{"compound": "NaO2", "space_group": "Pa-3", "system": "(110) surface, 7.7 Å film", "method": "rVV10", "remark": "doubtful: it includes the strain energy of another functional's geometry", "γ_surf [J/m^2]": 0.30}
{"compound": "ScI3", "system": "Lu substituting for Sc in a sheet, sublattice concentration 1/8", "method": "HSE06", "lattice constant a [angstrom]": 7.338, "z_max − z_min of the atomic positions [angstrom]": 3.428, "average distance from the dopant site to its 6 nearest neighbors [angstrom]": 2.978, "per-atom area change ΔA/A_0 [%]": 0.853}
{"compound": "Cu2CdSnTe4", "space_group": "I-42m", "method": "HSE06", "computed energy gap between occupied and unoccupied states [eV]": 0.688}
{"compound": "HfTaC2(100) slab", "space_group": "P4/nmm", "system": "d_slab = 4.8 Å", "method": "PBEsol", "γ_surf [J/m^2]": 3.84}
{"compound": "Cd5HgS3Se3", "space_group": "P3m1", "system": "neutral Se monovacancy (next to 1 Cd and 3 Hg), 48-atom host supercell, chemical potentials taken from the elemental phases", "method": "r²SCAN+D4+SOC", "remark": "doubtful: it includes the strain energy of another functional's geometry", "energy of formation [eV]": 2.29}
{"compound": "ScS", "space_group": "P63/mmc", "system": "(10-10) surface, 12.3 Å film", "method": "HISS", "DOS near E_F (about ±0.2 eV) [states/eV per atom]": 0.445}
{"compound": "Mg2RuH6(111) slab", "space_group": "Fm-3m", "system": "d_slab = 15.2 Å", "method": "r2SCAN", "ionisation energy [eV]": 5.50}
{"compound": "Cd3HgS2Se2", "space_group": "R3m", "system": "(11-20) surface, 10.5 Å film", "method": "LDA", "remark": "doubtful: it includes the strain energy of another functional's geometry", "γ_surf [J/m^2]": 0.42}
{"compound": "Sc6As4SeS", "space_group": "C2", "method": "vdW-DF-cx", "DOS near E_F (about ±0.4 eV) [states/eV per atom]": 0.341}
{"compound": "Pb3CdSSe3(010) slab", "space_group": "Cm", "system": "d_slab = 6.3 Å", "method": "r2SCAN", "computed minimum vertical band gap [eV]": 0.806}
{"compound": "Y4InS2", "space_group": "P21/m", "system": "Ge substituting for In, 1 in 4", "method": "HSE06", "ΔE_sub [eV]": -0.52}
{"compound": "SnAu2F8", "space_group": "P-1", "system": "freestanding sheet, 2 ML", "method": "rVV10", "energy of cleavage [J/m^2]": 0.36}
{"compound": "TiV3S8", "space_group": "Immm", "method": "LDA", "remark": "doubtful: it includes the strain energy of another functional's geometry", "E_form [eV atom⁻¹]": -1.02}
{"compound": "Cd4SSe3", "space_group": "Pmm2", "system": "As substituting for S, 1 in 4", "method": "r²SCAN+D3(BJ)", "ΔE_sub [eV]": 2.51}
{"compound": "B2 NiAl", "space_group": "Pm-3m", "system": "Mo substituting for Al, sublattice concentration 1/16", "method": "TM", "DOS near E_F (about ±0.4 eV) [states/eV per atom]": 0.553}
{"compound": "Sc4AsS3", "space_group": "I4/mmm", "system": "(100) surface, 13.1 Å film", "method": "r²SCAN+D3(BJ)-ATM", "γ_surf [J/m^2]": 0.81}